DFT results

- Mn4Ni5Sb4 (110) (P-43m, cubic): RPBE adsorption energy of intact CO (RPBE) -1.39 eV